DFT results

formula & symmetry & system & method & net spin moment [μ_B/atom] \\
\hline
PtCrSb2 & P-3m1 & (10-10) surface, 14.3 Å film & DFT-PBEsol & 0.80 \\